We ran HSE on Re at the In position in indium(III) phosphide (net spin 1 μB at charge +1 and 0 μB at charge 0) and found that its mass-weighted structural difference ΔQ = (Σ m_i ΔR_i²)^½ between charge states +1 and 0 is 1.36 amu^½ Å and its maximum ionic displacement between the +1 and 0 charge states is 0.04 Å. When the 12 Ga atoms in amorphous In-Ga-Zn oxide (In:Ga:Zn = 1:1:4) (defect-free, quenched sample 5) is calculated with LAK on r2SCAN geometries (remark: such values missed their lab check; a learned potential made the glass), the average magnitude of the ⁷¹Ga quadrupole coupling constant C_Q over all Ga atoms is 12.0 MHz. When one N2 molecule in glassy WO3 (at one cell's bottleneck, centred 3.34 Å from the nearest atom of the undisturbed glass, closest contact N to O 3.12 Å) is calculated with r2SCAN on r2SCAN+rVV10 geometries (remark: not checked against measurements; a learned potential made the glass; its cells are open ones, with large voids; the gas only turns or shifts at the saddle; the barrier is only a lower bound for its path; a lower path may be missing), the permeation barrier (highest point on the lowest-barrier path through the glass, relative to the free gas) is -0.03 eV and the E_TS − E_min for diffusion (TS: highest point of the easiest path through the glass, min: lowest-energy site) is 0.15 eV. When an O atom (bonded to 3 Ga; 3.33 Å from the defect) at interstitial H (charge -1; as a hydroxyl; nearest metals Ga at 2.5 Å, Zn at 2.6 Å, Ga at 2.7 Å, Zn at 2.8 Å and Ga at 3.0 Å) in amorphous ternary oxide containing gallium and zinc in a mole ratio of 5 to 1 is calculated with HSE06 on r2SCAN geometries (remark: such values missed their lab check; a learned potential made the glass; metals trap two of the electrons), the ¹⁷O quadrupolar coupling constant C_Q is 4.71 MHz.